Sc2Se2S in C2/m by HSE06+SOC → undoped Seebeck coefficient at 900 K in the density-of-states scattering model 176 μV K⁻¹
NaCl-type LaBi by HSE06+SOC → undoped Seebeck coefficient at 300 K in the density-of-states scattering model -3 μV K⁻¹, undoped Seebeck coefficient at 600 K in the density-of-states scattering model -2 μV K⁻¹, undoped Seebeck coefficient at 900 K in the density-of-states scattering model -1 μV K⁻¹
half-Heusler LiInSn in No. 216 by r2SCAN+SOC (remark: The undoped crystal's own electrons and holes change the coefficient by 10 μV/K or more up to 10²⁰ per cm³ at 300 K, up to 10²⁰ at 600 K and up to 10²⁰ at 900 K, and the second set's often at heavier doping and lower temperature too. Those values, of which some even have their sign reversed, hang on the overlap, and on giving electrons and holes the same relaxation time. r2SCAN can close a real gap. HSE06 gives these bands no gap) → undoped Seebeck coefficient at 300 K in the density-of-states scattering model -17 μV K⁻¹, undoped Seebeck coefficient at 600 K in the density-of-states scattering model -16 μV K⁻¹, undoped Seebeck coefficient at 900 K in the density-of-states scattering model -6 μV K⁻¹
ScAgGe in No. 189 by HSE06+SOC → undoped Seebeck coefficient at 300 K in the density-of-states scattering model -11 μV K⁻¹, undoped Seebeck coefficient at 600 K in the density-of-states scattering model 20 μV K⁻¹, undoped Seebeck coefficient at 900 K in the density-of-states scattering model 38 μV K⁻¹
ZnIn2Se4 in No. 82 by r2SCAN+SOC → undoped Seebeck coefficient at 900 K in the density-of-states scattering model -777 μV K⁻¹
Ag2In2Se3S in No. 5 by r2SCAN+SOC (remark: The undoped crystal's own electrons and holes change the coefficient by 10 μV/K or more up to 10¹⁸ per cm³ at 600 K and up to 10¹⁹ at 900 K, and the second set's often at heavier doping and lower temperature too. Those values, of which some even have their sign reversed, hang on the gap, and on giving electrons and holes the same relaxation time. r2SCAN usually makes a gap too narrow. HSE06 gives these bands a gap of 1.15 eV) → undoped Seebeck coefficient at 600 K in the density-of-states scattering model -514 μV K⁻¹, undoped Seebeck coefficient at 900 K in the density-of-states scattering model -329 μV K⁻¹
NiP2Se6 in No. 5 by r2SCAN+SOC (remark: The undoped crystal's own electrons and holes change the coefficient by 10 μV/K or more up to 10¹⁸ per cm³ at 300 K, up to 10²⁰ at 600 K and up to 10²¹ at 900 K, and the second set's often at heavier doping and lower temperature too. Those values, of which some even have their sign reversed, hang on the gap, and on giving electrons and holes the same relaxation time. r2SCAN usually makes a gap too narrow. HSE06 gives these bands a gap of 0.56 eV) → undoped Seebeck coefficient at 300 K in the density-of-states scattering model 322 μV K⁻¹, undoped Seebeck coefficient at 600 K in the density-of-states scattering model 140 μV K⁻¹, undoped Seebeck coefficient at 900 K in the density-of-states scattering model 57 μV K⁻¹
HgZn2S3 in No. 43 by r2SCAN+SOC → undoped Seebeck coefficient at 900 K in the density-of-states scattering model -788 μV K⁻¹